First-principles data

* Al diffusion along the coincidence interface of Cu(111) with Ta-terminated trigonal Ta2N(0001), commensurate 13:9 interface supercell, rotated 13.9°, Ta2N strained -1.2%/-1.2%: GGA-PBEsol (remark: the same calculation in r2SCAN missed its lab check; an idealized interface) relative stability of substitutional Al (energy above the lowest-energy Al state there) 0.00 eV, E(Al_Cu + V_Cu pair) − E(most stable Al state there) 0.29 eV